DFT results

When BeHg₃Te₃S in R3m is calculated with r2SCAN, the volume per atom is 29 A^3/atom.
When WIr₅Al₄ in P4/mmm is calculated with PET-OMat-S (machine-learned potential), the volume per atom is 14 A^3/atom.
We ran MACE-MPA-0 (machine-learned potential) on RhPt₃In in Cmcm and found that its volume per atom is 16 A^3/atom.
We ran PET-OMat-S (machine-learned potential) on CoPtCu₃ in Cm and found that its volume per atom is 13 A^3/atom.